Crystal & Space group & Method & Result \\
\hline
Cs$_2$Zn$_3$GeAs$_4$ & #21 & r²SCAN+rVV10 & L* 64; colour parameter a* -1; b* (CIELAB color) -4; C* 4 \\
Pd$_{15}$AlSn$_4$ & #123 & r²SCAN & L* 85; colour parameter a* -1; b* (CIELAB color) 3; C* 3 \\
YRh$_2$Ge & #139 & r²SCAN & formation enthalpy -0.73 eV/atom \\
RbK3Te2 & P-4m2 & r²SCAN+rVV10 & V/N 46.2 Å3/atom \\